IrIn3 (Pnma), (110) surface, 5.5 Å film | r2SCAN | work function 4.27 eV
heazlewoodite-type trinickel diselenide(0001) surface, film thickness 4.7 Å | v2-sregTM | work function 5.25 eV
Ta3Mo2Rh, (010) film, about 13 Å thick ({110} on the underlying cubic axes) | HSE06 | work function 4.91 eV
Hf2Te3 (R-3), (11-20) surface, 10.3 Å film | MS-PBEl | work function 4.45 eV
La₂GaAl₅(0 1 0) surface (Amm2, No. 38), film thickness 9.9 Å | r2SCAN+SOC | work function 3.45 eV
La₂Ir₂Pt₂P₃(1 0 0) surface (I4̄m2, No. 119), film thickness 8.2 Å | r2SCAN | work function 4.00 eV
Mg₂ZrTi(1 1 0) surface (P4mm, No. 99), film thickness 8.4 Å | SCAN+rVV10 | work function 3.62 eV
Co₃In₂O₈(1 1 0) surface (C2/m, No. 12), film thickness 14.8 Å | r2SCAN+rVV10 | work function 5.42 eV
NiCu8 (I4/mmm), (001) surface, 7.1 Å film | PBEsol | work function 4.75 eV
MoMn₂B₄(1 0 0) surface (Immm, No. 71), film thickness 6.0 Å | PBEsol | work function 4.97 eV
Ca8Rh (Fm-3m), (111) surface, 6.4 Å film | PBEsol (remark: doubtful) | work function 2.79 eV
Ag₈In₃(1 0 0) surface (C2/m, No. 12), film thickness 9.0 Å | r2SCAN | work function 4.10 eV